Calculated properties

c-indium oxide, oxygen vacancy (V(O)), charge +1, spin 1/2, about C1 symmetry, nucleus: In with 5 O at 2.10 to 2.18 Å, 4.12 Å from the atom with the most spin by HSE (remark: probably depends on the cell's size; the isotropic part lacks core polarization) => Fermi contact hyperfine parameter a of ¹¹⁵In 429 MHz, ¹¹⁵In anisotropic HF coupling A_aniso (A∥ = A_iso + 2A_aniso) 9.06 MHz
InGaZnO4 [P2/m], Se on O's site, Ga and Zn ordered in rows, charge +1, spin 1/2, on the O site with 2 Ga and 2 Zn at a mean 2.03 Å, about Cs symmetry, nucleus: In with 6 O at 2.13 to 2.25 Å, 4.65 Å from the atom with the most spin, mean of 2 alike by HSE (remark: this charge is never the stable one; the isotropic part lacks core polarization) => Fermi contact hyperfine parameter a of ¹¹⁵In -18.0 MHz, ¹¹⁵In anisotropic HF coupling A_aniso (A∥ = A_iso + 2A_aniso) 0.73 MHz
zinc blende indium phosphide [F-43m], interstitial indium (In(i)), charge +2, spin 1/2, about Td symmetry, nucleus: In with 4 P at 2.54 to 2.64 Å, 5.26 Å from the atom with the most spin, mean of 4 alike by r2SCAN on HSE06 geometries (remark: the isotropic part lacks core polarization; in a test radical the isotropic part was over 25% off the all-electron value) => Fermi contact hyperfine parameter a of ¹¹⁵In 390 MHz, ¹¹⁵In anisotropic HF coupling A_aniso (A∥ = A_iso + 2A_aniso) 28.1 MHz